Calculated properties

r2SCAN with semicore states run on amorphous InGaZnO4 of low density (5.24 g/cm³), Ga atom (bonded to 4 O at 1.80 to 1.89 Å), defect-free, quenched sample 7 (remark: such values missed their lab check; a learned potential made the glass) finished: ⁷¹Ga QCC (C_Q) = 26.2 MHz
LAK run on orthorhombic ZrNiSb (No. 62), r2SCAN structure, axes b < a < c finished: areal ballistic conductance for transport normal to the (111) plane = 0.343 ×10¹⁵ S/m²
PBEsol + Landauer transport run on F at the Σ9 (221)[1-10] symmetric tilt grain boundary in fcc Rh, substituting for Rh, 2.31 solute atoms per nm² (remark: the same calculation in r2SCAN missed its lab check on pure metals' clean boundaries; may not be converged) finished: change in specific resistance relative to the clean grain boundary = 0.057 fΩ m², specific resistance = 0.464 fΩ m², ⟨R⟩, average electron reflection probability = 51.0 %, area-normalised Landauer conductance, G/A = 1.099 ×10¹⁵ S/m²
PBEsol run on P at the Σ9 (221)[1-10] symmetric tilt grain boundary in fcc Ir, one solute atom per 0.89 nm² (remark: only its sign in r2SCAN was checked against measurements) finished: change in Griffith work of interfacial separation per solute atom (Rice-Wang, negative if embrittling), solute kept at the site where cleavage finds it = -1.46 eV
B2GP-PLYP-D3(BJ)//ωB97X-D3(BJ) run on the gas-phase dissociative ionization e⁻ + C2H5Br → C2H5⁺ + Br + 2 e⁻, parent molecule: bromoethane (remark: this method's mean absolute error is over its lab check's limit) finished: thermochemical threshold at 0 K = 10.97 eV
PBE0-D3(BJ)//ωB97X-D3(BJ) run on cleavage of the MoCl(OH)–Cl bond in gas-phase MoCl2(OH) (remark: not checked against measurements) finished: bond cleavage energy at 0 K = 4.15 eV
LAK on r2SCAN geometries run on amorphous oxide with a metal composition of In:Ga:Zn = 3:2:1, Ga atom (bonded to 4 O; 3.00 Å from the defect) at an O vacancy holding one H (charge -1; as H on metal; the missing O was bonded to 2 In and 2 Ga; nearest metals Ga at 2.0 Å, In at 2.1 Å, In at 2.2 Å, Ga at 2.2 Å and In at 3.5 Å) (remark: such values missed their lab check; a learned potential made the glass; metals trap two of the electrons, and in HSE06 such forms are almost never as stable as charge +1) finished: ⁷¹Ga QCC (C_Q) = -14.5 MHz
r²SCAN run on indium gallium oxide (amorphous, 3 In per 1 Ga), In atom (neighbours O at 2.11, 2.13, 2.14, 2.18, 2.22 and 2.28 Å; nearest metal In at 3.16 Å; 2.71 Å from the defect) at interstitial H (charge +1; as a hydroxyl; nearest metals In at 2.4 Å, Ga at 2.7 Å, In at 2.7 Å, In at 2.8 Å and In at 2.9 Å) (remark: not checked against measurements; a learned potential made the glass; without the cell's charged background, about 0.2 eV higher per unit of positive charge; with the core hole its sign may differ) finished: initial-state In 1s binding energy relative to the average for indium in the defect-free film = -0.13 eV, initial-state In 1s core-level binding energy shift relative to the same atom in the defect-free structure = 0.39 eV
HSE06 run on tetragonal SrNi2Sb2 (No. 139), r2SCAN structure finished: ρ₀λ product along a (constant mean free path approximation) = 15.5 ×10⁻¹⁶ Ω m², product of bulk resistivity and electron mean free path for current along c, with constant mean free path = 12.6 ×10⁻¹⁶ Ω m², ρλ product (constant mean free path, from the direction-averaged conductivity) = 14.4 ×10⁻¹⁶ Ω m²
B3LYP-D4/C-PCM run on INT2 for Ge–O bond cleavage in Ge(OH)F2-OGe(OH)3 (GeO2 cluster model) by aqueous OH⁻, 3 further explicit waters, etchant at 1 mol/L, associative path; at this point: adduct finished: length of the Ge–O bond to the leaving group = 1.762 Å
r2SCAN-D4//ωB97X-D3(BJ) run on the gas-phase dissociative electron attachment e⁻ + CF3COMe → CF3C(O)CH2 + H⁻, parent molecule: 1,1,1-trifluoroacetone (remark: not checked against measurements) finished: thermochemical threshold at 0 K = 3.16 eV
HSE06 run on N occupying the oxygen site in amorphous 1:3:2 In-Ga-Zn oxide, at an O site originally bonded to Ga at 1.86 Å, Ga at 1.87 Å, Ga at 2.19 Å, In at 2.30 Å (remark: a learned potential made the glass; not checked against measurements, and a related check on crystals missed; one site in one model; includes a lasting rearrangement of the glass) finished: ε(+/-) − E_v = 1.74 eV